Relaxed structures from a DFT study of these cases:
- C on Ga's site with added H near the interface of Al2O3 on GaN(0001)
- C on Ga's site near the interface of Al2O3 on GaN(0001)

They can include metastable forms and reference structures, such as a clean host or a free molecule. Learned potentials proposed many of the starting structures, and made any amorphous part.

A periodic cell (Al52CGa74H4N75O79, charge -2, net moment 1 μB), relaxed in r2SCAN:
285
Lattice="11.4785 0 0 -0.4415 11.47 0 -0.3313 -0.3754 23.6772" pbc="T T T"
N 7.857 5.492 0.032
N 0.789 10.09 0.027
N 8.736 2.452 0.096
N 2.523 4.004 0.091
N 10.951 4.786 0.089
N 4.748 6.26 0.148
N 6.962 8.551 0.142
N 6.534 0.172 0.219
N 0.334 1.688 0.173
N 1.684 7.063 0.238
N 3.908 9.366 0.182
N 10.043 7.83 0.282
N 9.145 10.885 0.272
Ga 5.154 1.483 0.67
Ga 2.155 2.191 0.696
Ga 10.472 3.013 0.743
Ga 7.352 3.732 0.663
Ga 4.311 4.471 0.747
Ga 2.542 10.624 0.733
Ga 8.295 0.731 0.837
Ga 1.214 5.245 0.785
Ga 9.577 5.999 0.782
Ga 6.55 6.747 0.76
Ga 3.483 7.571 0.8
Ga 0.34 8.358 0.818
Ga 5.67 9.828 0.817
Ga 10.959 11.338 0.778
Ga 8.682 9.079 0.873
N 5.181 1.448 2.657
N 2.107 2.208 2.662
N 10.495 2.977 2.696
N 7.388 3.732 2.662
N 4.303 4.497 2.708
N 1.221 5.27 2.728
N 9.605 6.016 2.731
N 6.522 6.792 2.717
N 3.433 7.567 2.739
N 2.538 10.628 2.695
N 10.947 11.382 2.718
N 8.279 0.697 2.761
N 0.35 8.337 2.751
N 8.715 9.094 2.791
N 5.646 9.861 2.75
Ga 3.426 0.943 3.336
Ga 0.347 1.705 3.343
Ga 5.634 3.221 3.332
Ga 7.832 5.503 3.347
Ga 6.502 0.191 3.363
Ga 8.721 2.489 3.357
Ga 2.542 3.983 3.353
Ga 10.935 4.752 3.37
Ga 4.756 6.28 3.355
Ga 1.667 7.05 3.382
Ga 10.052 7.806 3.37
Ga 6.95 8.572 3.398
Ga 3.865 9.362 3.36
Ga 0.79 10.122 3.386
Ga 9.173 10.889 3.382
N 6.507 0.19 5.307
N 3.418 0.951 5.287
N 0.343 1.706 5.291
N 8.73 2.475 5.307
N 5.632 3.235 5.289
N 2.533 3.994 5.309
N 10.933 4.751 5.315
N 7.833 5.524 5.291
N 4.748 6.302 5.306
N 1.654 7.053 5.326
N 10.049 7.813 5.308
N 6.955 8.594 5.333
N 3.863 9.364 5.305
N 0.78 10.124 5.319
N 9.175 10.89 5.318
Ga 7.4 3.746 5.948
Ga 4.305 4.514 5.933
Ga 9.599 6.03 5.946
Ga 3.421 7.582 5.946
Ga 11.38 -0.069 5.978
Ga 8.282 0.685 5.957
Ga 5.176 1.456 5.952
Ga 2.095 2.209 5.973
Ga 10.5 2.964 5.967
Ga 1.21 5.267 5.975
Ga 6.523 6.804 5.954
Ga 0.324 8.343 5.964
Ga 8.738 9.1 5.964
Ga 5.628 9.877 5.963
Ga 2.543 10.642 5.966
N -0.093 -0.065 7.906
N 8.28 0.674 7.9
N 5.165 1.468 7.892
N 2.088 2.221 7.928
N 10.505 2.947 7.914
N 7.404 3.747 7.888
N 4.3 4.54 7.877
N 1.194 5.277 7.939
N 9.589 6.016 7.87
N 6.526 6.826 7.892
N 3.407 7.599 7.899
N 0.313 8.354 7.891
N 8.753 9.106 7.891
N 5.627 9.892 7.903
N 2.55 10.654 7.891
Ga 8.726 2.453 8.533
Ga 5.625 3.252 8.503
Ga 2.552 4.002 8.543
Ga 10.867 4.747 8.549
Ga 4.752 6.336 8.507
Ga 1.621 7.105 8.5
Ga 6.985 8.63 8.526
Ga 6.503 0.218 8.557
Ga 3.408 0.949 8.604
Ga 0.342 1.675 8.641
Ga 7.839 5.539 8.562
Ga 10.05 7.787 8.608
Ga 3.854 9.393 8.55
Ga 0.789 10.124 8.624
Ga 9.198 10.882 8.567
N 5.614 3.289 10.418
N 4.764 6.38 10.432
N 6.989 8.683 10.449
N 6.49 0.286 10.507
N 8.704 2.43 10.464
N 2.584 4.007 10.509
N 10.759 4.671 10.507
N 7.78 5.504 10.51
C 1.44 6.958 10.544
N 9.956 7.679 10.462
N 3.892 9.458 10.492
N 0.869 10.219 10.467
N 9.226 10.885 10.509
N 3.422 0.996 10.553
N 0.339 1.685 10.628
Ga 7.38 3.714 11.046
Ga 1.057 5.019 11.016
Ga 4.372 4.599 11.071
Ga 6.561 6.88 11.089
Ga 8.855 9.067 11.052
Ga 5.689 9.964 11.064
Ga 8.298 0.649 11.167
Ga 5.145 1.565 11.182
Ga 2.112 2.228 11.25
Ga 10.425 2.886 11.158
Ga 2.5 10.659 11.207
Ga -0.457 11.242 11.245
Ga 9.524 6.044 11.256
Ga 3.725 7.756 11.261
N 1.793 7.426 11.634
H 8.332 0.612 12.703
O 0.979 5.146 12.841
O 4.809 2.012 12.946
O 7.339 3.343 12.875
O 4.882 4.801 12.875
O 6.683 7.367 12.861
O 9.084 8.99 12.911
O 5.407 9.933 12.885
O 4.055 7.445 13.009
O 1.829 2.634 13.079
O 10.375 3.023 13.075
O 9.052 6.078 13.12
O -0.194 10.842 13.106
O 2.624 10.922 13.108
Al 1.216 6.766 13.539
Al 5.661 3.34 13.717
Al 8.245 7.647 13.693
Al 8.748 2.876 13.869
Al 0.422 3.762 13.89
O 0.216 8.059 13.854
Al 5.415 8.323 13.877
Al 10.57 9.365 13.897
Al 4.223 10.79 13.913
Al 4.141 5.951 14.039
Al 1.648 -0.111 14.33
Al 2.817 2.621 14.567
O 2.478 6.234 14.722
O 8.636 1.317 14.759
O -0.402 5.063 14.891
Al 9.34 5.655 14.907
O 6.997 8.608 14.901
O 5.502 0.422 14.99
O 4.093 3.874 14.982
O 4.29 9.358 14.978
O 0.361 1.008 15.06
O 5.165 6.812 15.146
O 3.017 0.988 15.234
O 8.866 3.954 15.202
O 9.426 7.496 15.159
O 9.52 10.238 15.209
O 6.542 2.948 15.264
Al 10.157 0.518 15.352
O 1.371 3.287 15.465
O 1.05 10.11 15.515
Al 6.992 1.141 15.573
O 7.502 5.872 15.806
Al 8.028 9.614 15.95
Al 6.556 7.31 16.2
Al 7.429 4.164 16.346
Al 4.459 0.858 16.46
Al 2.352 6.457 16.485
O 7.282 11.071 16.534
Al 0.628 1.978 16.626
Al -0.168 4.96 16.619
Al 4.367 4.03 16.743
Al 4.038 9.124 16.656
O 10.351 1.308 16.905
O 2.549 8.175 16.887
Al 1.046 9.235 16.943
O 9.744 5.766 17.049
Al 9.63 7.548 16.994
O 0.773 6.286 17.083
O 6.127 1.381 17.197
O 8.004 8.305 17.164
O 3.843 2.424 17.257
O 3.27 5.267 17.441
O 5.33 8.07 17.381
O 10.837 8.823 17.407
O 3.93 10.746 17.43
O 5.926 4.483 17.452
O -0.13 3.463 17.563
O 8.494 3.746 17.819
Al 9.605 2.416 18.033
Al 7.157 0.332 18.055
O 1.536 1.401 18.121
O 1.608 9.872 18.567
Al 9.062 5.303 18.707
O 8.49 1.151 18.767
Al 3.276 2.322 18.924
O 9.72 7.23 19.048
Al 5.065 7.663 19.076
Al 10.271 9.236 19.084
Al 1.523 -0.011 19.228
O 5.897 10.754 19.22
O 2.113 3.681 19.323
Al 5.885 4.619 19.254
Al 4.067 10.648 19.323
O -0.626 10.975 19.282
Al 0.296 3.426 19.413
Al 2.915 5.321 19.356
O 8.693 10.088 19.371
O 4.645 6.004 19.482
O 1.686 6.64 19.538
O 3.754 8.8 19.461
O 3.401 0.622 19.607
O 10.569 2.136 19.553
O 10.682 4.912 19.554
Al 9.858 0.446 19.669
O 4.782 3.254 19.697
O 7.54 5.194 19.728
Al 1.949 8.436 19.683
Al -0.179 6.649 19.814
Al 7.11 9.653 19.838
O 6.502 8.059 19.946
O 0.122 8.503 20.099
O 1.562 -0.256 21.149
O 0.546 3.579 21.33
O 3.038 5.11 21.311
O 3.976 10.631 21.323
O 9.309 0.605 21.409
O 6.718 2.066 21.35
O 5.808 4.754 21.526
O 2.038 8.668 21.497
O 3.397 2.278 21.585
Al 5.222 2.92 21.552
O 8.953 3.838 21.584
O 10.811 6.326 21.575
O 7.224 9.747 21.619
Al 3.163 0.459 21.67
Al 7.606 5.12 21.651
O 8.026 6.91 21.734
O 4.829 7.64 21.754
O 10.02 9.258 21.752
Al 0.463 9.595 21.75
Al 8.342 2.114 21.879
Al 2.236 3.63 21.884
Al 10.608 4.517 21.859
Al 6.631 8.057 21.88
Al 4.474 5.888 21.951
Al 3.672 9.012 22.001
Al 9.637 7.52 22.129
Al 8.747 10.46 22.13
H -0.01 1.294 22.828
H 6.233 -0.229 22.875
H 1.343 6.714 22.895
N 5.255 2.863 23.649
N 3.089 0.507 23.651

A periodic cell (Al52CGa74H4N75O79, charge -4, net moment 1 μB), relaxed in r2SCAN:
285
Lattice="11.4785 0 0 -0.4415 11.47 0 -0.3313 -0.3754 23.6772" pbc="T T T"
N 7.854 5.49 0.021
N 0.787 10.087 0.016
N 8.734 2.452 0.089
N 2.521 4.005 0.082
N 10.949 4.786 0.086
N 4.744 6.259 0.144
N 6.959 8.549 0.135
N 6.532 0.173 0.211
N 0.331 1.689 0.166
N 1.682 7.062 0.233
N 3.906 9.365 0.178
N 10.039 7.83 0.28
N 9.142 10.884 0.27
Ga 5.15 1.483 0.667
Ga 2.152 2.191 0.695
Ga 10.47 3.014 0.746
Ga 7.348 3.732 0.664
Ga 4.307 4.469 0.749
Ga 2.538 10.625 0.733
Ga 8.293 0.732 0.839
Ga 1.212 5.245 0.788
Ga 9.574 5.998 0.786
Ga 6.547 6.746 0.761
Ga 3.479 7.571 0.804
Ga 0.338 8.358 0.819
Ga 5.668 9.829 0.816
Ga 10.959 11.339 0.778
Ga 8.679 9.078 0.876
N 5.177 1.454 2.65
N 2.103 2.214 2.659
N 10.491 2.982 2.696
N 7.382 3.736 2.658
N 4.298 4.501 2.705
N 1.217 5.274 2.725
N 9.601 6.02 2.732
N 6.52 6.795 2.714
N 3.431 7.571 2.737
N 0.347 8.34 2.748
N 5.645 9.866 2.747
N 2.534 10.634 2.691
N 10.943 11.386 2.715
N 8.277 0.702 2.76
N 8.713 9.098 2.791
Ga 3.422 0.95 3.337
Ga 0.344 1.709 3.347
Ga 5.628 3.227 3.337
Ga 6.498 0.198 3.365
Ga 8.717 2.495 3.362
Ga 2.537 3.99 3.362
Ga 10.933 4.757 3.38
Ga 7.829 5.507 3.354
Ga 4.754 6.283 3.36
Ga 1.665 7.054 3.388
Ga 10.051 7.809 3.379
Ga 6.948 8.575 3.402
Ga 3.863 9.368 3.361
Ga 0.787 10.124 3.389
Ga 9.17 10.893 3.386
N 6.505 0.201 5.307
N 3.413 0.963 5.287
N 0.34 1.712 5.294
N 8.725 2.484 5.311
N 5.626 3.246 5.294
N 2.527 4.006 5.316
N 10.934 4.76 5.322
N 7.83 5.53 5.297
N 4.748 6.308 5.305
N 1.656 7.06 5.324
N 10.05 7.818 5.314
N 6.955 8.599 5.334
N 3.863 9.376 5.3
N 0.777 10.127 5.32
N 9.172 10.895 5.321
Ga 4.297 4.525 5.946
Ga 11.379 -0.064 5.982
Ga 8.28 0.693 5.961
Ga 5.171 1.467 5.956
Ga 2.09 2.222 5.982
Ga 10.497 2.973 5.974
Ga 7.394 3.754 5.957
Ga 1.209 5.286 6.005
Ga 9.598 6.035 5.957
Ga 6.518 6.811 5.963
Ga 3.42 7.592 5.953
Ga 0.331 8.342 5.983
Ga 8.739 9.104 5.972
Ga 5.628 9.885 5.96
Ga 2.54 10.652 5.964
N -0.098 -0.058 7.909
N 8.28 0.684 7.903
N 5.157 1.484 7.896
N 2.078 2.234 7.935
N 10.495 2.953 7.918
N 7.394 3.757 7.898
N 4.287 4.557 7.889
N 9.582 6.023 7.878
N 6.524 6.837 7.901
N 3.424 7.625 7.883
N 0.321 8.357 7.9
N 8.755 9.112 7.898
N 5.638 9.911 7.897
N 2.546 10.669 7.886
N 1.187 5.302 7.957
Ga 8.718 2.464 8.542
Ga 5.609 3.27 8.514
Ga 4.742 6.358 8.521
Ga 6.985 8.64 8.53
Ga 3.862 9.411 8.534
Ga 6.5 0.235 8.554
Ga 3.397 0.961 8.606
Ga 0.333 1.683 8.645
Ga 2.532 4.022 8.566
Ga 10.865 4.754 8.561
Ga 7.833 5.55 8.574
Ga 1.654 7.145 8.618
Ga 10.063 7.792 8.615
Ga 0.787 10.125 8.619
Ga 9.195 10.888 8.572
N 5.585 3.31 10.431
N 4.752 6.409 10.447
N 6.484 0.309 10.499
N 8.672 2.425 10.473
N 2.553 4.001 10.528
N 10.695 4.631 10.507
N 7.756 5.512 10.522
N 9.932 7.674 10.466
N 6.985 8.701 10.455
N 3.91 9.509 10.466
N 0.863 10.227 10.461
N 9.219 10.889 10.518
N 3.407 1.003 10.554
N 0.321 1.682 10.633
C 1.462 6.867 10.591
Ga 0.991 5.055 11.009
Ga 7.356 3.721 11.055
Ga 4.329 4.627 11.074
Ga 6.542 6.899 11.094
Ga 8.853 9.069 11.059
Ga 5.687 9.989 11.052
Ga 8.283 0.651 11.169
Ga 5.129 1.576 11.174
Ga 2.094 2.241 11.246
Ga 10.398 2.872 11.165
Ga 9.515 6.029 11.245
Ga 3.676 7.817 11.243
Ga 2.497 10.661 11.195
Ga -0.46 11.247 11.24
N 1.889 7.426 11.68
H 8.317 0.61 12.707
O 7.308 3.343 12.886
O 4.852 4.809 12.898
O 0.931 5.125 12.855
O 6.733 7.397 12.866
O 9.128 8.995 12.923
O 5.456 10.006 12.886
O 4.809 1.981 12.953
O 4.159 7.539 12.98
O 1.814 2.598 13.092
O 10.355 2.994 13.09
O 9.064 6.066 13.126
O -0.175 10.842 13.106
O 2.631 10.921 13.105
Al 1.275 6.793 13.418
Al 5.622 3.329 13.743
Al 8.293 7.647 13.689
Al 8.722 2.872 13.87
Al 0.417 3.747 13.889
O 0.226 8.018 13.884
Al 5.48 8.397 13.86
Al 10.624 9.36 13.906
Al 4.237 10.836 13.899
Al 4.183 6.068 13.972
Al 1.657 -0.121 14.323
Al 2.811 2.584 14.566
O 2.524 6.243 14.655
O 8.636 1.312 14.768
O 11.054 4.99 14.922
Al 9.358 5.634 14.896
O 7.028 8.631 14.909
O 5.507 0.442 15.011
O 4.119 3.754 14.996
O 4.326 9.398 14.969
O 0.372 0.998 15.068
O 5.188 6.844 15.146
O 3.015 0.952 15.246
O 8.83 3.96 15.199
O 9.428 7.466 15.171
O 9.541 10.238 15.218
Al 10.166 0.521 15.345
O 6.553 2.938 15.277
O 1.387 3.27 15.479
O 1.015 10.086 15.493
Al 6.997 1.149 15.591
O 7.5 5.878 15.879
Al 8.051 9.63 15.961
Al 6.569 7.33 16.201
Al 7.42 4.161 16.36
Al 2.378 6.447 16.416
Al 4.46 0.852 16.473
O 7.289 11.076 16.546
Al 0.636 1.975 16.628
Al -0.151 4.955 16.631
Al 4.054 9.127 16.636
Al 4.362 3.993 16.738
O 2.57 8.168 16.844
O 10.352 1.314 16.899
Al 1.049 9.198 16.917
O 0.804 6.289 17.034
Al 9.629 7.534 16.99
O 9.768 5.76 17.078
O 6.128 1.378 17.218
O 8.022 8.322 17.172
O 3.836 2.397 17.287
O 3.272 5.255 17.406
O 5.345 8.087 17.381
O 10.843 8.798 17.408
O 3.936 10.737 17.434
O 5.915 4.444 17.463
O -0.121 3.459 17.576
O 8.5 3.739 17.825
Al 9.613 2.413 18.036
Al 7.162 0.329 18.066
O 1.527 1.387 18.125
O 1.605 9.851 18.544
Al 9.061 5.295 18.711
O 8.498 1.148 18.77
Al 3.285 2.314 18.954
O 9.716 7.234 19.067
Al 5.064 7.659 19.067
Al 10.267 9.219 19.081
Al 1.523 -0.031 19.215
O 5.901 10.745 19.224
O 2.115 3.68 19.312
Al 5.881 4.611 19.258
Al 2.91 5.322 19.326
Al 4.072 10.635 19.322
O -0.628 10.961 19.27
Al 0.299 3.422 19.418
O 3.751 8.79 19.449
O 8.692 10.084 19.361
O 4.638 5.999 19.454
O 1.676 6.635 19.52
O 3.402 0.604 19.602
O 10.575 2.127 19.557
O 10.683 4.91 19.558
Al 9.863 0.437 19.669
O 4.784 3.244 19.707
O 7.537 5.191 19.724
Al 1.947 8.43 19.676
Al -0.184 6.648 19.825
Al 7.114 9.639 19.834
O 6.5 8.048 19.94
O 0.125 8.5 20.099
O 1.563 -0.273 21.133
O 6.721 2.067 21.338
O 0.547 3.581 21.323
O 3.037 5.109 21.295
O 3.976 10.62 21.314
O 9.307 0.597 21.403
O 5.804 4.758 21.512
O 2.042 8.658 21.488
O 3.382 2.271 21.562
Al 5.223 2.916 21.559
O 8.954 3.836 21.575
O 10.811 6.325 21.579
O 7.226 9.739 21.611
Al 3.158 0.449 21.665
Al 7.604 5.118 21.654
O 8.025 6.908 21.726
O 4.825 7.634 21.742
O 10.014 9.254 21.741
Al 0.462 9.585 21.749
Al 8.344 2.111 21.879
Al 2.235 3.632 21.883
Al 10.608 4.514 21.864
Al 6.628 8.051 21.882
Al 4.467 5.884 21.956
Al 3.671 9.005 22.004
Al 9.633 7.518 22.132
Al 8.745 10.455 22.133
H -0.015 1.295 22.821
H 6.232 -0.228 22.867
H 1.342 6.713 22.89
N 3.087 0.505 23.637
N 5.25 2.864 23.631

A periodic cell (Al52CGa74H4N75O79, charge -1), relaxed in r2SCAN:
285
Lattice="11.4785 0 0 -0.4415 11.47 0 -0.3313 -0.3754 23.6772" pbc="T T T"
N 7.858 5.491 0.034
N 0.792 10.086 0.029
N 8.737 2.451 0.097
N 2.525 4.001 0.09
N 10.952 4.783 0.108
N 6.962 8.55 0.143
N 6.536 0.171 0.219
N 0.335 1.686 0.172
N 4.749 6.259 0.152
N 1.685 7.059 0.242
N 3.907 9.362 0.184
N 10.045 7.829 0.284
N 9.149 10.884 0.273
Ga 5.157 1.481 0.67
Ga 2.156 2.187 0.695
Ga 10.471 3.006 0.749
Ga 7.353 3.731 0.666
Ga 4.313 4.468 0.746
Ga 2.544 10.622 0.734
Ga 8.296 0.729 0.837
Ga 1.219 5.242 0.792
Ga 9.574 6 0.788
Ga 6.551 6.747 0.762
Ga 3.484 7.568 0.804
Ga 0.342 8.356 0.82
Ga 5.67 9.827 0.816
Ga 10.961 11.337 0.778
Ga 8.682 9.079 0.873
N 5.183 1.45 2.657
N 2.108 2.206 2.66
N 10.495 2.974 2.698
N 7.39 3.733 2.664
N 4.306 4.497 2.707
N 1.223 5.269 2.734
N 9.603 6.018 2.734
N 6.523 6.793 2.72
N 3.434 7.566 2.743
N 2.541 10.629 2.696
N 10.947 11.384 2.717
N 8.28 0.698 2.762
N 0.35 8.337 2.754
N 8.715 9.097 2.79
N 5.646 9.863 2.75
Ga 3.43 0.945 3.334
Ga 0.348 1.706 3.343
Ga 5.636 3.222 3.331
Ga 2.548 3.979 3.345
Ga 6.503 0.192 3.363
Ga 8.721 2.489 3.359
Ga 10.93 4.75 3.362
Ga 7.831 5.504 3.35
Ga 4.759 6.279 3.354
Ga 1.669 7.051 3.38
Ga 10.048 7.808 3.365
Ga 6.95 8.574 3.397
Ga 3.868 9.363 3.358
Ga 0.792 10.126 3.379
Ga 9.173 10.892 3.38
N 6.509 0.195 5.309
N 3.423 0.955 5.286
N 0.344 1.712 5.294
N 8.729 2.48 5.312
N 5.635 3.24 5.29
N 2.542 3.989 5.301
N 10.925 4.751 5.307
N 7.832 5.529 5.297
N 4.751 6.304 5.309
N 1.654 7.054 5.334
N 10.043 7.818 5.304
N 6.954 8.598 5.334
N 3.866 9.367 5.306
N 0.782 10.133 5.312
N 9.175 10.896 5.317
Ga 4.309 4.515 5.931
Ga 1.206 5.247 5.931
Ga 9.599 6.033 5.943
Ga 3.431 7.587 5.932
Ga 0.313 8.358 5.935
Ga 11.379 -0.062 5.972
Ga 8.283 0.69 5.958
Ga 5.181 1.462 5.951
Ga 2.098 2.209 5.97
Ga 10.498 2.967 5.968
Ga 7.4 3.751 5.95
Ga 6.525 6.81 5.957
Ga 8.735 9.108 5.96
Ga 5.632 9.884 5.961
Ga 2.547 10.647 5.957
N -0.092 -0.059 7.901
N 8.284 0.684 7.905
N 5.172 1.481 7.893
N 2.091 2.224 7.929
N 10.505 2.958 7.921
N 7.404 3.759 7.893
N 4.301 4.548 7.879
N 1.188 5.246 7.901
N 9.594 6.024 7.872
N 6.524 6.837 7.9
N 3.396 7.599 7.908
N 0.303 8.368 7.873
N 8.752 9.118 7.889
N 5.629 9.901 7.903
N 2.556 10.661 7.881
Ga 1.595 7.067 8.317
Ga 8.725 2.466 8.534
Ga 5.629 3.262 8.512
Ga 2.559 4.002 8.535
Ga 4.754 6.338 8.51
Ga 6.988 8.645 8.529
Ga 3.858 9.407 8.546
Ga 6.507 0.23 8.559
Ga 3.418 0.955 8.593
Ga 0.341 1.68 8.636
Ga 10.867 4.754 8.552
Ga 7.84 5.55 8.562
Ga 10.038 7.799 8.601
Ga 0.797 10.14 8.606
Ga 9.2 10.892 8.569
N 5.618 3.316 10.433
N 4.763 6.396 10.44
C 1.307 7.053 10.424
N 0.892 10.266 10.445
N 6.506 0.315 10.511
N 3.441 1.018 10.541
N 8.716 2.467 10.469
N 2.587 4.044 10.508
N 10.805 4.723 10.525
N 7.793 5.527 10.514
N 9.966 7.703 10.455
N 7.004 8.707 10.455
N 3.918 9.493 10.485
N 9.234 10.905 10.513
N 0.34 1.701 10.623
Ga 10.438 2.914 11.15
Ga 7.385 3.741 11.061
Ga 4.376 4.618 11.094
Ga 1.093 5.046 11.061
Ga 6.571 6.905 11.081
Ga 8.874 9.089 11.071
Ga 5.711 9.993 11.071
Ga 8.314 0.678 11.169
Ga 5.157 1.586 11.19
Ga 2.118 2.228 11.217
Ga 3.745 7.791 11.244
Ga 2.522 10.687 11.201
Ga 9.53 6.079 11.264
N 1.726 7.757 11.266
Ga -0.454 11.244 11.253
H 8.34 0.651 12.704
O 7.327 3.385 12.891
O 4.801 4.817 12.918
O 1.05 5.082 12.872
O 6.663 7.382 12.857
O 9.121 8.987 12.925
O 5.406 9.955 12.89
O 4.795 2.025 12.956
O 3.98 7.507 12.999
O 1.843 2.543 13.062
O 10.378 3.016 13.082
O 9.047 6.091 13.136
O -0.177 10.793 13.089
O 2.627 10.919 13.1
Al 8.237 7.675 13.687
O 0.21 7.901 13.714
Al 5.633 3.356 13.757
Al 0.469 3.616 13.843
Al 8.729 2.883 13.891
Al 5.399 8.347 13.869
Al 10.653 9.297 13.944
Al 4.22 10.814 13.922
Al 4.058 6.035 14.007
Al 0.82 6.387 14.069
Al 1.632 -0.175 14.311
Al 2.856 2.524 14.546
O 8.649 1.31 14.759
O 2.453 6.144 14.819
O -0.328 5.164 14.863
Al 9.288 5.685 14.931
O 6.992 8.601 14.896
O 5.505 0.449 14.992
O 4.135 3.722 15.017
O 4.295 9.383 14.99
O 0.371 0.954 15.064
O 5.134 6.826 15.121
O 8.959 3.961 15.224
O 9.444 7.512 15.174
O 9.515 10.216 15.215
O 3.006 0.893 15.256
O 6.627 2.948 15.251
Al 10.157 0.49 15.352
O 1.373 3.232 15.417
O 0.892 9.948 15.395
Al 7.009 1.135 15.577
O 7.496 5.858 15.764
Al 8.025 9.604 15.952
Al 6.539 7.297 16.182
Al 7.452 4.155 16.354
Al 4.472 0.84 16.482
O 7.275 11.06 16.535
Al 0.634 1.954 16.622
Al -0.182 4.972 16.644
Al 2.408 6.453 16.561
Al 4.056 9.125 16.669
Al 4.368 3.98 16.763
O 10.353 1.317 16.889
O 2.56 8.187 16.885
Al 1.021 9.205 16.919
O 9.734 5.766 17.028
O 0.764 6.337 16.993
Al 9.611 7.554 17.027
O 6.14 1.387 17.197
O 7.977 8.282 17.159
O 3.836 2.382 17.289
O 5.934 4.472 17.445
O 5.323 8.04 17.38
O 10.817 8.826 17.422
O 3.945 10.739 17.447
O -0.094 3.466 17.541
O 3.271 5.218 17.478
O 8.509 3.749 17.82
Al 9.603 2.406 18.029
Al 7.159 0.328 18.057
O 1.525 1.38 18.116
O 1.587 9.863 18.534
Al 9.065 5.305 18.718
O 8.495 1.147 18.761
Al 3.287 2.31 18.96
O 9.711 7.208 19.036
Al 5.067 7.659 19.085
Al 10.277 9.251 19.098
Al 1.526 -0.021 19.227
O 5.903 10.755 19.227
Al 5.89 4.617 19.255
Al 4.08 10.642 19.342
O -0.626 10.978 19.299
Al 0.3 3.423 19.416
O 2.115 3.66 19.35
Al 2.927 5.299 19.391
O 8.692 10.087 19.363
O 10.569 2.14 19.542
O 10.704 4.917 19.509
O 4.65 6 19.488
O 1.686 6.628 19.501
O 3.751 8.798 19.451
O 3.398 0.605 19.613
Al 9.858 0.45 19.675
O 4.784 3.257 19.701
O 7.543 5.189 19.728
Al 1.947 8.431 19.668
Al -0.182 6.643 19.818
Al 7.114 9.652 19.845
O 6.505 8.06 19.948
O 0.121 8.488 20.092
O 1.569 -0.272 21.149
O 6.722 2.067 21.346
O 0.537 3.582 21.334
O 3.037 5.11 21.317
O 3.98 10.621 21.326
O 9.312 0.605 21.41
O 5.81 4.752 21.53
O 2.039 8.654 21.486
O 3.396 2.272 21.577
Al 5.228 2.919 21.563
O 8.96 3.839 21.584
O 10.8 6.311 21.569
O 7.231 9.745 21.622
Al 3.165 0.45 21.675
Al 7.607 5.119 21.657
O 8.026 6.908 21.734
O 10.024 9.253 21.745
O 4.83 7.638 21.751
Al 0.468 9.587 21.757
Al 8.344 2.113 21.883
Al 2.232 3.623 21.884
Al 10.608 4.509 21.893
Al 6.633 8.056 21.884
Al 4.478 5.887 21.959
Al 3.669 9.002 22.005
Al 9.636 7.516 22.133
Al 8.753 10.459 22.133
H -0.011 1.293 22.827
H 6.235 -0.231 22.875
H 1.346 6.709 22.899
N 5.257 2.86 23.648
N 3.091 0.505 23.651
